According to r2SCAN, a (001) slab of VNbAs2 (space group No. 11) has a specific surface energy of 1.4 J/m2.
At the r2SCAN level, a (20-21) slab of Pd5La (space group No. 191) shows a specific surface energy of 1.4 J/m2.
According to r2SCAN+rVV10, the (031) surface of Cs2BaTiSe5 (space group Pnma) has a specific surface energy of 0.3 J/m2.
At the r2SCAN level, a (105) slab of Co2LaB2 (space group No. 139) (NSP calculation) shows a specific surface energy of 1.9 J/m2.
At the r2SCAN level, a (11-20) slab of Nb8TaGe (space group No. 166) shows a specific surface energy of 2.2 J/m2.
At the r2SCAN level, a (11-2) slab of AlSiO2N (space group No. 9) shows a specific surface energy of 1.4 J/m2.
At the r2SCAN level, a (100) slab of Co4H (space group No. 221) shows a specific surface energy of 2.0 J/m2.
According to r2SCAN, the (0001) surface of CaMg2N2 (space group P-3m1) has a specific surface energy of 0.9 J/m2.